| crystal | symmetry | case | theory | remark | result |
|---|---|---|---|---|---|
| Hf$_2$Ge | I4/mcm, tetragonal | r2SCAN structure | LAK + Boltzmann transport with a constant mean free path | the same calculation in r2SCAN missed its lab check; so anisotropic that a polycrystal's value can lie far from the mean | Hall carrier density at 295 K from the absolute value of the average Hall coefficient 1.28 ×10²² cm⁻³; 295 K Hall mobility per nm of MFP 2.49 cm² V⁻¹ s⁻¹ |
| 2H⁺/2e⁻ reduction of [SnF$_3$(OH)$_2$(H$_2$O)]⁻ to [SnF$_3$]⁻ and 3 H$_2$O in water | - | - | PBE0-D3(BJ)/SMD//B3LYP-D4 with no outer waters | the same calculation in ωB97M-V/SMD missed its lab check; the method's mean absolute error on like measurements is 0.38 V | E⁰ vs. standard hydrogen electrode 0.41 V |
| α-cristobalite SiO$_2$ (101) with silanol number α$_{OH}$ = 4.9 nm⁻² (single silanols) | - | C atom (in a molecule with no bond to the surface; bonded to 3 H and S) of intact adsorbed MeSO3H, coverage 0.61 per nm² | PBEsol ΔSCF on r2SCAN+rVV10 geometries | not checked against measurements | C 1s CLS (ref.: C bonded to 3 H and S in MeSO3H gas) -0.89 eV |
| Al3Sc | Pm-3m | free-standing 1.42 nm thick (111) film, 6 atomic layers | PBEsol on rescaled r2SCAN geometries | not checked against measurements | energy ΔE above the bulk crystalline phase (T = 0 K) 0.210 eV per atom; effective surface energy γ$_{eff}$ at 0 K (excess energy per nominal area) 1.41 J/m^2 |
| tetragonal (P42/nmc) HfO$_2$ co-doped with 3.12 at.% Gd and 3.12 at.% Nb (cation basis) | - | stress-free, one quasi-random Hf30GdNbO64 cell | r2SCAN+rVV10 | not checked against measurements | one third of the trace of the optical dielectric tensor 4.79 |
| bare C54-TiSi2(001) | - | reaction [CH3O]* + Ru(tmm)(CO)3 → [CH3O]Ru(tmm)(CO)2* + CO (Ru(tmm)(CO)3 = tricarbonyl(trimethylenemethane)ruthenium) at a full inhibitor layer of trimethoxy(propyl)silane (bound by Si(nPr)(OMe)3 → SiC5H13O2* + CH3O*; 1.3 per nm²), 1.57 nm² cell, gas at 10 Pa | transition-state theory on r2SCAN+rVV10 | not checked against measurements; a higher saddle may lie on the way; a spectator ligand has slipped on or left its metal; an unconfirmed saddle; the slab has a lower form; with estimated vibrations | log10 of the pre-exponential factor for the reaction from the adsorbed state in s⁻¹ at 250 °C 13.1; log10 of the surface reaction rate constant relative to the adsorbed state, k in s⁻¹, T = 250 °C 2.3 |
| Co | P63/mmc | N migration by the interstitial mechanism, ferromagnetic | PBEsol on rescaled RPBE geometries | the same calculation in RPBE missed its lab check on diffusivities | 3D migration energy barrier E$_m$ without zero-point correction 1.36 eV; energy barrier to diffusion in 3D with zero-point vibrational energy from RPBE 1.34 eV |
| gas-phase dissociative electron attachment e⁻ + Ru(OMe)2 → Ru(OMe)⁻ + OCH3 | - | - | PBE0-D3(BJ)//ωB97X-D3(BJ) | not checked against measurements; a ground state's spin is unsure | thermochemical onset at 0 K 2.50 eV |
| reaction NH* + O* → OH* + N* on Si-terminated CoSi2(111) precovered with 16.1 Si per nm² | - | 1.12 nm² cell | rev-vdW-DF2 | this method missed its lab check on clean surfaces' barriers | barrier height from the separately adsorbed reactants 0.49 eV; transition-state destabilisation relative to the clean surface, both energies referenced to the gas (positive = less stable) 0.00 eV |
| gas-phase silylation reaction TiF$_4$ + Si$_2$H$_6$ → Ti(SiH$_3$)F$_3$ + SiH$_3$F | - | - | transition-state theory with Eckart tunneling on PBE0-D3(BJ)//ωB97X-D3(BJ) | not checked against measurements | log10 of the high-pressure-limit rate constant (cm³ molecule⁻¹ s⁻¹) at 100 °C -35.3; log10 of the high-pressure-limit rate constant (cm³ molecule⁻¹ s⁻¹) at 200 °C -30.8; log10 of the high-pressure-limit rate constant (cm³ molecule⁻¹ s⁻¹) at 300 °C -27.7; log10 of the high-pressure-limit rate constant (cm³ molecule⁻¹ s⁻¹) at 400 °C -25.6 |
| clean (100)-oriented TiN surface | - | reaction [C2H5O]* + MoOCl4 → Cl* + [C2H5O]MoOCl3 at a full inhibitor layer of ethanol (bound by EtOH → C2H5O* + ½ H2; 6.7 per nm²), 1.78 nm² cell, gas at 10 Pa | transition-state theory on optB88-vdW//r2SCAN+rVV10 | not checked against measurements; each molecule is taken to wait as the bound ion; from a constrained structure, not a true saddle; the adsorbed precursor is ionized, so this holds only at about one per cell; with estimated vibrations | Arrhenius activation energy of the surface reaction starting from the adsorbed state at 400 °C 2.22 eV; log10 of the surface reaction rate constant relative to the adsorbed state, k in s⁻¹, T = 400 °C -5.8 |
| polar orthorhombic (Pca21) Hf0.5Zr0.5O2 | - | (101) film at +3% biaxial strain, one quasi-random Hf16Zr16O64 cell, single domain, axis 1 the long one and 3 along the polarization as counted from fluorite | DFT (LDA) | not checked against measurements; functionals disagree widely | d33,f (clamped film, out-of-plane) -1.41 pm/V |